Within r²SCAN ΔSCF, a fluorine dopant on an oxygen site next to a zirconium dopant on an aluminum site in corundum (alumina) (charge -2, atom: Al with 1 F at 1.81 Å and 5 O at 1.97 to 2.10 Å, 1.8 Å from the defect) (remark: such values missed their lab check, which had only other elements) is found to have an Al 2p binding energy shift with respect to the pristine bulk of -1.85 eV, an initial-state Al 2p binding-energy shift with respect to the pristine crystal of -1.12 eV and a ΔEB(Al 2p) due to final-state effects (vs. the pristine host) of -0.73 eV.
An O atom (neighbours Ga at 1.82 Å (which has 3 O), Zn at 1.97 Å (4 O), In at 2.26 Å (6 O); 1.74 Å from the defect) at an O vacancy (charge 0; the missing O was bonded to 1 In, 1 Ga and 1 Zn; nearest metals Ga at 1.4 Å, Zn at 2.0 Å, In at 2.0 Å, In at 3.3 Å and Zn at 3.4 Å) in non-crystalline In–Ga–Zn oxide with [In]:[Ga]:[Zn] = 2:3:1 (spectrum broadened by 1 eV, photon energies calibrated using the experimental ZnO peak) was studied in r²SCAN with a full core hole (remark: such values missed their lab check; a learned potential made the glass), where its leading-edge position of the O K-edge XAS at σ_abs = 0.25 Mb equals 531.46 eV, its absorption-weighted mean photon energy ⟨E⟩ at the O K edge from 528 to 548 eV equals 538.47 eV, its O K-edge XANES peak energy (peak 1 of 3) equals 532.7 eV, its O K-edge absorption peak energy (2nd of 3 peaks) equals 534.6 eV and its O K-edge XAS peak energy E_peak (3rd of 3) equals 541.0 eV.